amorphous In-Ga-Zn oxide (In:Ga:Zn = 2:1:3), O atom (bonded to 1 In and 3 Zn; 3.36 Å from the defect) at an O vacancy holding one H (charge +1; as H on metal; the missing O was bonded to 1 In and 2 Zn; nearest metals Zn at 1.8 Å, In at 2.0 Å, Zn at 2.6 Å, Zn at 3.4 Å and Zn at 3.4 Å)
functional: HSE06 on r²SCAN geometries
remark: such values missed their lab check; a learned potential made the glass
C_Q (e²qQ/h) of ¹⁷O: 2.81 MHz

amorphous gallium zinc oxide with an atomic Ga:Zn ratio of 2:1, O atom (bonded to 3 Ga; to 3 Ga and 1 Zn without the defect; 3.05 Å from the defect) at an O vacancy holding one H (charge -1; as H on metal; the missing O was bonded to 2 Ga and 1 Zn; nearest metals Ga at 1.7 Å, Zn at 2.0 Å, Ga at 2.5 Å, Zn at 3.0 Å and Ga at 3.1 Å)
functional: LAK on r²SCAN geometries
remark: such values missed their lab check; a learned potential made the glass; metals trap two of the electrons
C_Q (e²qQ/h) of ¹⁷O: 4.36 MHz

amorphous indium gallium oxide with an atomic In:Ga ratio of 1:2, O atom (bonded to 1 In and 2 Ga; 3.49 Å from the defect) at interstitial H (charge -1; as H on metal; nearest metals In at 1.8 Å, In at 2.0 Å, Ga at 2.7 Å, Ga at 2.9 Å and Ga at 3.0 Å)
functional: LAK on r²SCAN geometries
remark: such values missed their lab check; a learned potential made the glass; usually not the lowest form at this charge
C_Q (e²qQ/h) of ¹⁷O: -4.31 MHz

amorphous In-Ga-Zn oxide (In:Ga:Zn = 5:1:6), O atom (bonded to 3 In and 1 Zn at 2.02 to 2.32 Å), defect-free, quenched sample 7
functional: LAK on r²SCAN geometries
remark: such values missed their lab check; a learned potential made the glass
C_Q (e²qQ/h) of ¹⁷O: 2.91 MHz

amorphous indium zinc oxide with an atomic In:Zn ratio of 1:5, O atom (bonded to 4 Zn; 3.85 Å from the defect) at interstitial H (charge -1; as a hydroxyl; nearest metals Zn at 2.3 Å, Zn at 2.5 Å, Zn at 2.5 Å, Zn at 2.5 Å and In at 2.8 Å)
functional: HSE06 on r²SCAN geometries
remark: such values missed their lab check; a learned potential made the glass; it may ionize in a larger cell; metals trap two of the electrons, and in HSE06 such forms are almost never as stable as charge +1; includes a lasting rearrangement of the glass
C_Q (e²qQ/h) of ¹⁷O: -2.99 MHz

amorphous In-Zn oxide (In:Zn = 1:1), O atom (bonded to 2 In and 2 Zn; 3.81 Å from the defect) (the lower in coupling of 2 such) at interstitial H (charge -1; as a hydroxyl; nearest metals In at 2.6 Å, In at 2.7 Å, In at 3.2 Å, In at 3.2 Å and In at 3.4 Å)
functional: HSE06 on r²SCAN geometries
remark: such values missed their lab check; a learned potential made the glass; it may ionize in a larger cell; metals trap two of the electrons, and in HSE06 such forms are almost never as stable as charge +1
C_Q (e²qQ/h) of ¹⁷O: -3.47 MHz

amorphous multicomponent oxide with In, Ga and Zn cations in a mole ratio of 5:1:3, O atom (bonded to 4 In; 2.60 Å from the defect) at interstitial H (charge -1; as H on metal; nearest metals Zn at 1.7 Å, In at 1.9 Å, Zn at 2.6 Å, In at 3.2 Å and In at 3.3 Å)
functional: LAK on r²SCAN geometries
remark: such values missed their lab check; a learned potential made the glass; usually not the lowest form at this charge; includes a lasting rearrangement of the glass
C_Q (e²qQ/h) of ¹⁷O: 2.36 MHz

amorphous In2O3, O atom (bonded to 4 In; 1.97 Å from the defect) at interstitial H (charge -1; as a hydroxyl; nearest metals In at 2.6 Å, In at 2.7 Å, In at 2.7 Å, In at 2.7 Å and In at 2.9 Å)
functional: LAK on r²SCAN geometries
remark: such values missed their lab check; a learned potential made the glass; it may ionize in a larger cell; metals trap two of the electrons, and in HSE06 such forms are almost never as stable as charge +1; the sign means little, as η is near 1
C_Q (e²qQ/h) of ¹⁷O: -2.61 MHz

amorphous indium gallium oxide with an atomic In:Ga ratio of 1:5, O atom (bonded to 2 Ga at 1.78 Å), pristine, quenched model 6
functional: LAK on r²SCAN geometries
remark: such values missed their lab check; a learned potential made the glass
C_Q (e²qQ/h) of ¹⁷O: -5.35 MHz

amorphous gallium zinc oxide with an atomic Ga:Zn ratio of 1:1, O atom (bonded to 1 Ga and 2 Zn; 3.13 Å from the defect) at interstitial H (charge -1; as H on metal; nearest metals Zn at 1.7 Å, Zn at 1.7 Å, Ga at 2.6 Å, Ga at 3.0 Å and Zn at 3.4 Å)
functional: DFT-r2SCAN
remark: such values missed their lab check; a learned potential made the glass; the structure isn't a minimum in HSE06; usually not the lowest form at this charge
C_Q (e²qQ/h) of ¹⁷O: 4.39 MHz
η<sub>Q</sub>: 0.71

amorphous indium zinc oxide with an atomic In:Zn ratio of 1:3, O atom (bonded to 3 In and 1 Zn; to 2 In and 2 Zn without the defect; 3.26 Å from the defect) at an O vacancy holding two H (charge +2; as one H on metal and a hydroxyl; the missing O was bonded to 3 In and 1 Zn; nearest metals Zn at 1.7 Å, In at 2.0 Å, In at 2.6 Å, In at 3.0 Å and In at 3.6 Å)
functional: DFT-r2SCAN
remark: such values missed their lab check; a learned potential made the glass; the sign means little, as η is near 1
C_Q (e²qQ/h) of ¹⁷O: 3.21 MHz
η<sub>Q</sub>: 0.91

amorphous multicomponent oxide with In, Ga and Zn cations in a mole ratio of 2:3:1, O atom (neighbours Ga at 1.90 Å (which has 5 O), Ga at 1.98 Å (4 O), In at 2.11 Å (5 O), Zn at 2.20 Å (5 O); 2.47 Å from the defect) at an O vacancy (charge 0; the missing O was bonded to 2 In and 2 Ga; nearest metals Ga at 1.6 Å, In at 1.8 Å, In at 2.5 Å, Ga at 2.8 Å and Zn at 2.9 Å)
functional: LAK on r²SCAN geometries
remark: such values missed their lab check; a learned potential made the glass
C_Q (e²qQ/h) of ¹⁷O: 4.53 MHz
η<sub>Q</sub>: 0.66

amorphous indium gallium oxide with an atomic In:Ga ratio of 3:1, O atom (bonded to 3 In and 1 Ga at 1.91 to 2.23 Å), pristine, quenched model 5
functional: LAK on r²SCAN geometries
remark: such values missed their lab check; a learned potential made the glass
C_Q (e²qQ/h) of ¹⁷O: -1.35 MHz

amorphous Ga-Zn oxide (Ga:Zn = 1:5), O atom (bonded to 4 Zn; 2.77 Å from the defect) at an O vacancy holding one H (charge +1; as H on metal; the missing O was bonded to 4 Zn; nearest metals Zn at 1.9 Å, Zn at 2.0 Å, Zn at 2.0 Å, Zn at 2.4 Å and Zn at 3.1 Å)
functional: DFT-r2SCAN
remark: such values missed their lab check; a learned potential made the glass
C_Q (e²qQ/h) of ¹⁷O: -2.67 MHz
η<sub>Q</sub>: 0.61

amorphous Ga-Zn oxide (Ga:Zn = 1:2), O atom (bonded to 1 Ga and 3 Zn at 1.84 to 2.14 Å), defect-free, quenched sample 7
functional: LAK on r²SCAN geometries
remark: such values missed their lab check; a learned potential made the glass; the sign means little, as η is near 1
C_Q (e²qQ/h) of ¹⁷O: 3.58 MHz

amorphous multicomponent oxide with In, Ga and Zn cations in a mole ratio of 3:2:1, O atom (bonded to 3 In; 3.97 Å from the defect) at interstitial H (charge -1; as H on metal; nearest metals In at 1.9 Å, In at 2.2 Å, In at 2.7 Å, In at 2.8 Å and Ga at 2.9 Å)
functional: LAK on r²SCAN geometries
remark: such values missed their lab check; a learned potential made the glass; usually not the lowest form at this charge
C_Q (e²qQ/h) of ¹⁷O: 4.12 MHz